Computed values

[rMS-RPBEl] cubic CuSn₂ in Fm-3m (remark: doubtful): mean density of states in a window of roughly ±0.2 eV centred on EF = 0.486 states/eV per atom, avg. Fermi velocity vF = 10.89 10⁵ m/s
[r2SCAN] trigonal Ge₃Si₂C in P3m1: mean density of states in a window of roughly ±0.2 eV centred on EF = 0.064 states/eV per atom
[mBEEF] orthorhombic Sc₄PSb₃ in Cmmm: mean density of states in a window of roughly ±0.2 eV centred on EF = 0.143 states/eV per atom
[PBEsol] Ti3TaNi2 in Fmm2: mean density of states in a window of roughly ±0.2 eV centred on EF = 1.119 states/eV per atom, Hill-averaged shear modulus GH = 37.15 GPa, VRH-averaged elastic modulus E = 104.0 GPa, polarization-averaged intraband plasma energy = 2.751 eV, direction-averaged resistivity scaling figure of merit (ρ0λ) = 13.77 10⁻¹⁶ Ω m², polycrystalline Poisson's ratio ν (Hill average) = 0.399
[SCAN+rVV10] cubic TaRhNi₄ in F-43m, +0.75% biaxial strain parallel to (001): mean density of states in a window of roughly ±0.2 eV centred on EF = 1.032 states/eV per atom
[optB88-vdW] B20 PtAl in P213, +1.5% shear strain between [110] and [001]: mean density of states in a window of roughly ±0.2 eV centred on EF = 0.221 states/eV per atom, strain energy = 0.739 meV/atom, stress in shear = 1.052 GPa
[r2SCAN] tetragonal TiTaAl₆ in P4/mmm: mean density of states in a window of roughly ±0.2 eV centred on EF = 0.258 states/eV per atom
[r2SCAN] monoclinic Hf₂ZrVN₂ in Pm: mean density of states in a window of roughly ±0.2 eV centred on EF = 0.439 states/eV per atom, polarization-averaged intraband plasma energy = 3.046 eV, direction-averaged resistivity scaling figure of merit (ρ0λ) = 19.44 10⁻¹⁶ Ω m²
[r²SCAN-L] trigonal Zr₃S₄Te₂ in P-3m1, +0.5% biaxial strain parallel to (0001): mean density of states in a window of roughly ±0.2 eV centred on EF = 0.205 states/eV per atom
[HSE06] TiNbMoCu in F-43m, +1% biaxial strain in the (001) plane: mean density of states in a window of roughly ±0.2 eV centred on EF = 0.762 states/eV per atom, avg. Fermi velocity vF = 4.118 10⁵ m/s, strain energy = 1.643 meV/atom, average in-plane normal stress (+ tensile, − compressive) = 1.917 GPa
[HSE06] HfRu2B2 in I4/mmm, at 12 GPa: mean density of states in a window of roughly ±0.2 eV centred on EF = 0.344 states/eV per atom
[HSE06] tetragonal SrMg₂Al₂ in I4/mmm, cell parameters taken from SrMg₂In₂: mean density of states in a window of roughly ±0.2 eV centred on EF = 0.434 states/eV per atom
[r2SCAN] LaO2 in I4/mmm: mean density of states in a window of roughly ±0.2 eV centred on EF = 0.397 states/eV per atom, avg. Fermi velocity vF = 5.413 10⁵ m/s, polarization-averaged intraband plasma energy = 5.015 eV, intraband plasma frequency ωp (E ∥ ab) = 1.244 eV, intraband plasma frequency ωp (E ∥ c) = 8.507 eV, direction-averaged resistivity scaling figure of merit (ρ0λ) = 11.68 10⁻¹⁶ Ω m²
[HISS] tetragonal Cd₄SnS₅ in I4/mmm: mean density of states in a window of roughly ±0.2 eV centred on EF = 0.054 states/eV per atom
[r²SCAN+D3(BJ)-ATM+SOC] hexagonal Ta₄ZnAlN₂ in P-6m2, cell parameters taken from V₄ZnAlN₂: mean density of states in a window of roughly ±0.2 eV centred on EF = 0.375 states/eV per atom
[LDA] CuInAg in P21/m, on the lattice of CuInSn: mean density of states in a window of roughly ±0.2 eV centred on EF = 0.347 states/eV per atom
[PBEsol] hexagonal InN in P-6m2: mean density of states in a window of roughly ±0.2 eV centred on EF = 0.191 states/eV per atom, avg. Fermi velocity vF = 3.936 10⁵ m/s
[LDA] tetragonal MgZrCu in P4/nmm, cell parameters taken from MgZrAg: mean density of states in a window of roughly ±0.2 eV centred on EF = 0.481 states/eV per atom
[WC] tetragonal Ta₄CuGa in I422: mean density of states in a window of roughly ±0.2 eV centred on EF = 0.676 states/eV per atom
[r²SCAN+rVV10] rhombohedral Zr₂VFe₃ in R-3m (remark: doubtful): mean density of states in a window of roughly ±0.2 eV centred on EF = 0.747 states/eV per atom, spin polarization near the Fermi level = 25.18 %, highest spin moment of any atom = 2.399 Bohr magnetons
[PBEsol] Mo2GeSi3 in Amm2: mean density of states in a window of roughly ±0.2 eV centred on EF = 0.097 states/eV per atom, Hill-averaged shear modulus GH = 179.8 GPa, VRH-averaged elastic modulus E = 419.3 GPa, polycrystalline Poisson's ratio ν (Hill average) = 0.166, longitudinal wave speed cL in a polycrystal = 7.968 km/s, isotropic aggregate VS = 5.043 km/s
[HISS] cubic Pd₇Cd in Fm-3m, [110] axis strained uniaxially by +1.2%: mean density of states in a window of roughly ±0.2 eV centred on EF = 0.918 states/eV per atom, strain energy = -0.293 meV/atom, uniaxial stress (+ tensile, − compressive) = -0.769 GPa
[HSE06] rhombohedral Ag₂AlIn in R3m: mean density of states in a window of roughly ±0.2 eV centred on EF = 0.279 states/eV per atom, avg. Fermi velocity vF = 13.05 10⁵ m/s
[HSE06+D3(BJ)] monoclinic Pd₃TeS₃Se₂ in Cm, cell parameters taken from Pt₃TeS₃Se₂: mean density of states in a window of roughly ±0.2 eV centred on EF = 0.285 states/eV per atom